Simulation summary

| formula | symmetry | theory | hole mass (harmonic mean over directions) [m_e] |
|---|---|---|---|
| ScPb2SbO6 | Imm2 | LDA | 0.669 |